Simulation summary

With TASK, we obtain for interstitial oxygen near the interface between amorphous Al2O3 and the underlying amorphous InGaZnO4 (depth 1.5 Å in a-InGaZnO4 from interface 2, q = 0: 1 Al and 1 O neighbours, q = -2: 1 Al and 2 In neighbours) (remark: one site in one model; shallow levels aren't counted; includes a wider rearrangement of the stack) a stable charge with the Fermi level at the VBM of amorphous InGaZnO4 of 0.00 e and a stable charge with the Fermi level at the CBM of amorphous InGaZnO4 of -2 e. Calculations on a vacant O site with 2 of the surrounding O atoms replaced by 2 N near the SiO2/InGaZnO4 interface (both amorphous, model 2) (2.3 Å into the a-InGaZnO4 from interface 1) with r2SCAN meta-GGA (remark: one site in one model; shallow levels aren't counted; involves a charge at which two N have bonded as N2 or its anion; the defect moves or rebonds away from this site; its depth differs with its charge) yield a stable charge with the Fermi level at the VBM of amorphous InGaZnO4 of 6 e and a stable charge with the Fermi level at the CBM of amorphous InGaZnO4 of 5 e.